DFT results

orthorhombic Mg3Se2Te in #71 ((010)-plane biaxial strain: +2%, cell clamped out of plane) was studied in HSE06, where its calculated Eg (direct) equals 1.451 eV, its hole effective mass (harmonic mean over directions) equals 0.503 m_e, its energy difference ΔE with respect to the unstrained lattice equals 7.417 meV/atom and its mean in-plane stress (negative in compression) equals 2.586 GPa.
tetragonal Cr2Fe5Ni in #139 was studied in PET-OMat-S (machine-learned potential), where its c44 equals 142.9 GPa, its ν_VRH equals 0.173, its polycrystalline longitudinal elastic wave velocity vl equals 5.281 km s⁻¹, its transverse wave speed cT in a polycrystalline solid equals 3.321 km s⁻¹ and its Debye temperature from elastic constants equals 487.4 K.
monoclinic AlPRb in #12 ([010] axis strained uniaxially by +1.6%) was studied in DD-r2SCANH, where its calculated Eg (direct) equals 1.779 eV.
triclinic AlAs4In3 in #1 was studied in SCAN, where its calculated energy gap equals 0.43 eV.
trigonal HfNbSe4 in #164 was studied in rVV10, where its bulk elastic modulus equals 39 GPa.
monoclinic Co5MoTaW in #8 was studied in LDA (remark: doubtful: it includes the strain energy of another functional's geometry), where its E_form equals -0.11 eV/atom.
Within HSE06, monoclinic Al2AsGaIn3N5 in #8 ([010] axis strained uniaxially by -1.5%) is found to have a calculated energy gap of 0.00 eV.
Within r²SCAN, W2B in I4/mcm (+3.6% shear strain between [001] and [100]) is found to have an avg. NN distance rNN of 2.351 Å, a smallest first-neighbour distance of boron of 2.351 Å and a longest B–X distance (X = first-shell neighbor) of 2.415 Å.